Computed values

According to PBEsol, Mg<sub>2</sub>Sb<sub>3</sub>AsO<sub>12</sub> (space group Cmm2) (remark: doubtful) has a static k value of 12.2.